When monoclinic Ba-Pt-Ga compound Ba2PtGa (P21/m) is calculated with r2SCAN, the mean atomic volume is 32.6 Å³ per atom.